| crystal | symmetry | case | theory | remark | result |
|---|---|---|---|---|---|
| NiCo5Ge3 | P63/mcm | - | PBEsol | - | magnetic moment 0.19 μB per atom |
| Ga2AlP3 | Cm, No. 8 | (010) biaxial strain, ε = -1% | r2SCAN | - | longest distance from Al to its first shell of neighbours 2.358 Å; strain normal to the (010) plane 0.593 % |
| Cd8Al | I4/mmm, No. 139 | - | PET-OMat-S (machine-learned potential) | without LO-TO splitting | highest zone-center phonon 133 cm⁻¹ |
| C2H3P | Cmc21, No. 36 | under an applied pressure of 1.5 GPa | HSE06+BSE | - | binding energy of the lowest direct exciton 1.831 eV |
| AgCu2AsTe3S | Cm, No. 8 | - | MACE-MPA-0 (machine-learned potential) | - | volume 26.6 Å³ per atom |
| LaPdSi2 | Cmcm, No. 63 | ε_biax = +2.25% in the (001) plane, all other strains zero | HISS+SOC | - | calculated band gap 0.00 eV |
| Pt2NiAgTi8 | P2/m, No. 10 | - | PBEsol | - | volume 15.3 Å³ per atom |
| Au2PdIn | I4/mmm, No. 139 | - | HSE06 | - | density of states within about 0.2 eV of the Fermi level 0.291 states/eV per atom; mean Fermi velocity 12.43 10⁵ m/s; shear modulus (Hill average) 23.80 GPa; Young's modulus (Hill average) 67.34 GPa; elastic constant C11 164.4 GPa; elastic constant C12 151.3 GPa |
| C4H10Br2CuN10 | P-1, No. 2 | under an applied pressure of 8 GPa | rVV10 | - | lowest optical phonon at the zone centre (negative if imaginary) 76.27 cm⁻¹ |
| RuCo5 | Cmmm | - | r2SCAN | - | density of states within about 0.2 eV of the Fermi level 0.691 states/eV per atom; spin polarisation near the Fermi level -51.12 %; shear modulus (Hill average) 87.65 GPa; Young's modulus (Hill average) 231.5 GPa; largest spin moment on one atom 2.014 μB; Poisson's ratio (Hill average) 0.321 |
| C6H3F3 | C2/c, No. 15 | under an applied pressure of 4.5 GPa | LDA | - | electron effective mass 3.17 electron masses |
| Hf2Ni2SiGe3 | Amm2 | - | HSE06 | - | formation energy -0.48 eV per atom |
| Pt2AgAuGa4 | Pm, No. 6 | ε_biax = +2% in the (010) plane, all other strains zero | HISS+SOC | - | density of states within about 0.2 eV of the Fermi level 0.209 states/eV per atom |
| FeV2Si2 | P4/mbm, No. 127 | - | r2SCAN+rVV10 | - | volume 12.6 Å³ per atom |
| Sn3Ge7Si2 | Cm, No. 8 | (010) biaxial strain, ε = -2% | LDA | - | density of states within about 0.4 eV of the Fermi level 0.120 states/eV per atom |
| GeGaPSe | P3m1, No. 156 | - | rev-vdW-DF2 | - | volume 23.3 Å³ per atom |
| NaAgF2 | Pmma, No. 51 | - | PBEsol | - | electron effective mass 0.42 electron masses |
| Sc4YN5 | I4/m | - | MACE-MPA-0 (machine-learned potential) | without LO-TO splitting | highest zone-center phonon 561 cm⁻¹ |
| CoNiInSb | Pmma, No. 51 | ε_biax = +3% in the (100) plane, all other strains zero | HSE06 | - | calculated band gap 0.00 eV |
| Ti4WCu3 | P4/mmm, No. 123 | (100) biaxial strain, ε = -4.5% | EAM (force field) | - | energy relative to the unstrained cell 22.43 meV/atom; mean in-plane stress, positive in tension -4.897 GPa |
| Sc4NiPd2Zn | R-3m, No. 166 | - | PBEsol | - | bulk modulus 112 GPa |
| Ru4AuGa5 | P4/mmm, No. 123 | - | r2SCAN | - | formation energy -0.29 eV per atom |
| Mg3La2LuN3O3 | C2/m, No. 12 | - | HISS | - | calculated smallest direct gap 2.704 eV |
| Sb2CrO2S3 | I4/mmm, No. 139 | ferromagnetic (110) planes stacked antiferromagnetically | r2SCAN | doubtful: it includes the strain energy of another functional's geometry | energy relative to the ferromagnetic start 27.88 meV per Cr atom |